## Cs2ZrI6 (cesium zirconium iodide) in Fm-3m
r2SCAN results
E_g (r2SCAN, no SOC): 2.02 eV

## In3Sb5O12 in I-43m
r2SCAN results
E_g (r2SCAN, no SOC): 2.93 eV

## Cs4TlBr5 (cesium thallium bromide) in I4
r2SCAN results
E_g (r2SCAN, no SOC): 4.28 eV

## C19H15NO4 in P-1
r2SCAN results
E_g (r2SCAN, no SOC): 2.88 eV

## Ag3Bi3ZrSe8 (silver bismuth zirconium selenide) in R-3m
r2SCAN results
E_g (r2SCAN, no SOC): 0.69 eV

## Ca2SeCl2 in R-3m
r2SCAN results
E_g (r2SCAN, no SOC): 3.73 eV

## Tl2TiS3 (thallium titanium sulfide) in P21/m
r2SCAN results
E_g (r2SCAN, no SOC): 0.50 eV

## Sr2BiI in R-3m
r2SCAN results
E_g (r2SCAN, no SOC): 1.31 eV